Simulation summary

1. Y₂NHCl₂ (space group Ibam): DFT-PBE theoretical bandgap energy 2.66 eV
2. AgMnCl₃ (space group R32): r2SCAN+rVV10 theoretical bandgap energy 2.90 eV
3. ScSiSe3 (space group P-31m): DFT-HSE06 theoretical bandgap energy 1.93 eV
4. NbOF3 (space group Cmcm): DFT-r2SCAN theoretical bandgap energy 3.07 eV